First-principles data

UCd2O5 [C2/c] by GGA-PBEsol -> directionally averaged hole effective mass (harmonic mean) 2.211 m0
triclinic C₃₂H₃₀O₈S₂ [P-1, triclinic], at a pressure of 0.5 GPa by rev-vdW-DF2 -> directionally averaged hole effective mass (harmonic mean) 5.393 m0
orthorhombic Cd4 O1 S3 [Pmn2₁, orthorhombic], +1.5% strain applied along the [100] axis by r²SCAN -> directionally averaged hole effective mass (harmonic mean) 0.431 m0, strain energy 0.731 meV per atom, uniaxial stress (tension positive) 0.712 GPa
BaHfSb2O8 [C2/m] by r²SCAN (remark: doubtful) -> directionally averaged hole effective mass (harmonic mean) 3.355 m0
cubic Ba2 Nb1 O6 Tl1 [Fm-3m, cubic] by r²SCAN (remark: doubtful) -> directionally averaged hole effective mass (harmonic mean) 0.665 m0
triclinic C₁₀H₈N₂S [P-1, triclinic], at a pressure of 3 GPa by r²SCAN+D3(BJ)-ATM -> directionally averaged hole effective mass (harmonic mean) 2.639 m0
monoclinic Mg6 S4 Se1 Te1 [Cm, monoclinic] by r²SCAN+rVV10 (remark: doubtful) -> directionally averaged hole effective mass (harmonic mean) 0.569 m0
trigonal Ac1 Bi2 Li2 Na1 [P-3m1, trigonal] by mBEEF -> directionally averaged hole effective mass (harmonic mean) 0.174 m0
orthorhombic Ga1 In1 S3 [Cmc2₁, orthorhombic], +1% strain applied along the [001] axis by rev-vdW-DF2 -> directionally averaged hole effective mass (harmonic mean) 0.768 m0, strain energy 0.655 meV per atom, uniaxial stress (tension positive) 1.051 GPa
monoclinic Ca1 F1 O1 [C2/m, monoclinic], +3.6% biaxial (001) strain at constant perpendicular cell length by r²SCAN (remark: doubtful) -> directionally averaged hole effective mass (harmonic mean) 6.850 m0
orthorhombic O4 Rb2 U1 [Cmmm, orthorhombic] by MS-PBEl -> directionally averaged hole effective mass (harmonic mean) 3.687 m0
monoclinic Ag2 Cl6 Pu1 [C2/m, monoclinic] by v2-sregTM -> directionally averaged hole effective mass (harmonic mean) 2.082 m0, maximum spin magnetic moment on a single atom 4.139 μ_B